Computed values

DFT (r2SCAN) predicts that rhombohedral Pb3Si13 (R3m) (external pressure of 4 GPa) has a change in volume of -4.832 %.
DFT-PBEsol predicts that tetragonal Co2Ag3Al3 (P4/mmm) (external pressure of 2.5 GPa) has a change in volume of -1.760 %.
DFT-PBEsol gives trigonal CoNiCu (P3m1) (external pressure of 8 GPa) a change in volume of -3.509 %.
DFT (r2SCAN) gives rhombohedral Ca6W2N6O (R-3) (external pressure of 6 GPa) a change in volume of -6.450 %.
hybrid DFT (HSE06) predicts that rhombohedral AgBiSe2 (R-3m) (external pressure of 3 GPa) has a change in volume of -4.543 %.
DFT (r2SCAN) predicts that tetragonal CaPdCuGa2 (I-4m2) (external pressure of 7.5 GPa) has a change in volume of -8.408 %.
DFT (r2SCAN) gives tetragonal Pt4Pd5 (I4/mmm) (external pressure of 4 GPa) a change in volume of -1.749 %.
DFT (r2SCAN) gives rhombohedral Ge3AsO4F3 (R3) (external pressure of 4 GPa) a change in volume of -15.65 %.
DFT (r2SCAN) predicts that Ca4CdSn2 (R-3m) (at 4 GPa) has a change in volume of -9.118 %.
r2SCAN+D3(BJ) predicts that rhombohedral TiS2 (R-3m) (external pressure of 3 GPa) has a change in volume of -6.900 %.
hybrid DFT (HSE06) predicts that Sr2HfTiO6 (P4/mmm) (at 7.5 GPa) has a change in volume of -3.702 %.
DFT (r2SCAN) predicts that Zr4SiN5 (R-3m) (at 4 GPa) has a change in volume of -1.573 %.
DFT (r2SCAN) gives Co5Pd3 (R3m) (at 5 GPa) a change in volume of -2.490 %.
DFT-PBEsol predicts that hexagonal TiCr2AlC2 (P63/mmc) (external pressure of 10 GPa) has a change in volume of -4.861 %.
DFT-PBEsol predicts that rhombohedral Sc3Ag3VTe8 (R-3m) (external pressure of 1.5 GPa) has a change in volume of -2.625 %.
DFT-PBEsol predicts that rhombohedral CoPd3 (R-3m) (external pressure of 5 GPa) has a change in volume of -2.255 %.